| Crystal | Case | Theory | Remark | lg of the substrate-to-substrate uptake rate ratio, Mo(110) divided by SiO2, T = 250 °C | lg of the substrate-to-substrate uptake rate ratio, Mo(110) divided by SiO2, T = 400 °C |
|---|---|---|---|---|---|
| bare Mo(110) versus amorphous SiO2 with 4.1 OH per nm² | initial uptake of MoCl5 after the inhibitor trichloro(propyl)silane (100 Pa; a layer with a one-molecule gap in each cell wherever it stays), precursor at 10 Pa | transition-state theory on r2SCAN+rVV10 (no better than guessing on published processes) | this method missed its lab check on sticking probabilities; first steps on ideal surfaces, not a film's selectivity; one patch of a glass that a learned potential made; the slab has a lower form; this approach missed its lab check on selectivity; uptake on Mo(110) may be too high; uptake on SiO2 may be too low | 1.0 | 1.8 |